DFT results

formula	symmetry	system	functional	remark	result
Rb4AuBr3	Cmmm	-	GAM	doubtful	hole effective mass (harmonic mean over directions) 2.701 m_e
orthorhombic TaRuAl	Cmcm, no. 63	-	MACE-MPA-0 (machine-learned potential)	-	bulk modulus K 211 GPa
B4AsP3	Cm	-	PET-OMAD-S (machine-learned potential)	-	longitudinal sound velocity v_l (polycrystalline) 9.407 km s⁻¹; isotropic aggregate V_S 5.898 km s⁻¹; θ_D^el 843.1 K
hexagonal RbInPH	P63mc, no. 186	-	r2SCAN+D3(BJ)	-	calculated electronic band gap 1.69 eV
cubic La3YO	Pm-3m, no. 221	constrained to the La3InO lattice	DFT-r2SCAN	-	nearest-neighbor distance averaged over all atoms 2.754 Å; mean bond length between the Y site and its 12 nearest neighbours 3.596 Å
SrCuF4	I4/mcm	-	DFT (LDA)	-	net spin moment 0.17 μB per atom
rhombohedral Cu3TaS3Te	R3m, no. 160	-	DFT (LDA)	-	V/N 20.5 A^3/atom
orthorhombic Zr3MoSi2	Cmmm, no. 65	-	DFT-HSE06	-	V/N 17.8 A^3/atom
Ca3CoC4	C2/m	+1% biaxial strain in the (100) plane, other dimensions held	DFT-r2SCAN	-	D(E) averaged from about 0.2 eV below to about 0.2 eV above E_F 0.304 states/eV per atom; ΔE vs. the undeformed cell 1.404 meV per atom; average in-plane stress (tensile positive) 1.402 GPa
orthorhombic NbTi2CN2	Amm2, no. 38	-	DFT (LDA)	-	D(E) averaged from about 0.2 eV below to about 0.2 eV above E_F 0.706 states/eV per atom
cubic MnGa	Pm-3m, no. 221	-	WC	without LO-TO splitting	ω_max(Γ) 257 1/cm
orthorhombic BeHg2ZnTe4	Pmm2, no. 25	-	DFT-PBEsol	-	lowest zone-centre optic mode frequency (negative when imaginary) 26.28 1/cm
cubic CaZn2	Fd-3m, no. 227	-	MS-PBEl	-	D(E) averaged from about 0.2 eV below to about 0.2 eV above E_F 0.503 states/eV per atom
trigonal GaSbNP	P3m1, no. 156	constrained to the GaAlNP lattice	r2SCAN-L	-	D(E) averaged from about 0.2 eV below to about 0.2 eV above E_F 0.216 states/eV per atom
orthorhombic ordered In0.5Al0.5P0.5As0.5	Pmm2, no. 25	-	LMBJ	-	calculated minimum direct band gap 1.844 eV
hexagonal V4AuSnC2	P-6m2, no. 187	-	r2SCAN+SOC	-	formation energy from the elements -0.43 eV/atom
tetragonal TiV2Mn3	P4/mmm, no. 123	-	DFT-PBEsol	-	net spin moment 0.08 μB per atom
rhombohedral Hf2VMo2	R-3m, no. 166	+3.6% axial strain in the [11-20] direction	DFT-HSE06	-	calculated electronic band gap 0.00 eV
rhombohedral Lu2GaTe	R-3m, no. 166	-	DFT-r2SCAN	-	bulk resistivity at room temperature 39.5 uOhm cm
ZnCdHfO4	Amm2	-	DFT-PBEsol	-	formation energy from the elements -2.11 eV/atom
hexagonal YMoC2	P63/mmc, no. 194	-	DFT-PBEsol	-	bulk modulus K 233 GPa
K2LiAs	R3m	-	DFT-PBEsol	doubtful: two programs disagree under PBEsol	calculated minimum direct band gap 0.338 eV
tetragonal CaY2Cu	P4/mmm, no. 123	-	SCAN	-	D(E) averaged from about 0.2 eV below to about 0.2 eV above E_F 0.910 states/eV per atom; average electron speed at the Fermi level 2.866 10⁵ m/s
rhombohedral Mo2W5	R-3m, no. 166	-	DFT-PBEsol	-	D(E) averaged from about 0.2 eV below to about 0.2 eV above E_F 0.512 states/eV per atom; G_VRH 145.9 GPa; Young's modulus (Voigt–Reuss–Hill average) 378.2 GPa; elastic modulus C11 499.6 GPa; elastic modulus C12 210.0 GPa; elastic modulus C13 221.2 GPa
half-Heusler VFeSb	-	+0.5% axial strain in the [001] direction	DFT-PBEsol	-	V/N 15.7 A^3/atom
monoclinic CuPt2Si	C2/m, no. 12	-	MACE-MPA-0 (machine-learned potential)	doubtful: it relaxed to a cell whose proportions differ from the given one's by over 8%	formation energy from the elements -0.42 eV/atom
triclinic ordered CuIn0.5Ga0.5Se1.5S0.5	P1, no. 1	-	DFT-r2SCAN	without LO-TO splitting	ω_max(Γ) 315 1/cm
tetragonal HfTiZnCu	P4mm, no. 99	-	DFT-r2SCAN	-	bulk resistivity at room temperature 23.1 uOhm cm
monoclinic ordered Cd0.5Hg0.5Sb2S4	C2/m, no. 12	-	vdW-DF-C09	-	formation energy from the elements -0.49 eV/atom
MgZn2WO6	R3	-	DFT-HSE06	-	calculated minimum direct band gap 4.582 eV; hole effective mass (harmonic mean over directions) 1.674 m_e
trigonal Mg2HgSSe2	P3m1, no. 156	-	N12	-	electron effective mass 0.12 m_e
YScO2S	P4mm	-	PET-OMat-S (machine-learned potential)	-	G_VRH 34.80 GPa; Young's modulus (Voigt–Reuss–Hill average) 93.30 GPa; elastic modulus C11 186.7 GPa; elastic modulus C12 55.83 GPa; elastic modulus C13 63.54 GPa; elastic modulus C33 142.3 GPa